Calculated properties

## tetragonal MnRb$_{2}$I$_{4}$ (space group I4/mmm)
LDA results
remark: not the ground state
polycrystalline shear modulus in the Voigt-Reuss-Hill approximation: 5.51 GPa
polycrystalline Young's modulus (Hill): 15.00 GPa
elastic stiffness c11: 32.24 GPa
elastic stiffness c12: 6.20 GPa
elastic stiffness c13: 12.42 GPa
elastic stiffness c33: 35.97 GPa

## tetragonal FeZrSi (space group P4/nmm), on the lattice of LuFeSi
MACE-MPA-0 (machine-learned potential) results
polycrystalline shear modulus in the Voigt-Reuss-Hill approximation: 49.09 GPa
polycrystalline Young's modulus (Hill): 120.8 GPa
elastic stiffness c11: 129.7 GPa
elastic stiffness c12: 5.20 GPa
elastic stiffness c13: 85.43 GPa
elastic stiffness c33: 171.2 GPa

## cubic In$_{2}$Ge (space group Fm$\bar{3}$m)
PBEsol results
polycrystalline shear modulus in the Voigt-Reuss-Hill approximation: 4.13 GPa
polycrystalline Young's modulus (Hill): 12.06 GPa
elastic stiffness c11: 57.11 GPa
elastic stiffness c12: 45.71 GPa
elastic stiffness c44: 3.32 GPa
VRH Poisson's ratio: 0.459

## rhombohedral Al$_{6}$C$_{3}$N$_{2}$ (space group R$\bar{3}$m)
MACE-MPA-0 (machine-learned potential) results
polycrystalline shear modulus in the Voigt-Reuss-Hill approximation: 96.20 GPa
polycrystalline Young's modulus (Hill): 246.7 GPa
elastic stiffness c11: 337.5 GPa
elastic stiffness c12: 144.5 GPa
elastic stiffness c13: 90.72 GPa
elastic stiffness c33: 372.9 GPa